compound	space group	case	method	remark	calculated VBM–CBM gap [eV]
Ni2Ag5	C2/m	-	HSE	-	0.0
TiAuGa2	P4/mmm, no. 123	-	LDA	-	0.0
M'-LuTaO4	P2/c	-	DD-RSH-CAM	-	7.1
RbAgZnSe2	Cmme, no. 67	-	GGA-PBEsol	-	1.5
K2CdSnS3Se	Cm	-	WC	-	1.2
SrPdH2	R-3m, no. 166	lattice parameters set to BaPdH2 values	HSE	-	1.8
NiAl2	P-62m	-	LAK	-	0.0
CsCl2	I4/mmm, no. 139	uniaxial strain ∥ [100]: -1.5%	optB88-vdW	-	2.0
La5C	R-3m, no. 166	-	r²SCAN+SOC	-	0.0
ordered Si0.5Ge0.125Sn0.375	P2, no. 3	uniaxial strain ∥ [001]: -1.2%	AM05	-	0.0
HfSn5Se12	C2, no. 5	-	HSE	doubtful: it relaxed to a cell whose proportions differ from the given one's by over 8%	2.1
InAlSe2Te	Cm, no. 8	under biaxial strain of -1.6% in the (001) plane	r²SCAN+D3(BJ)	-	0.0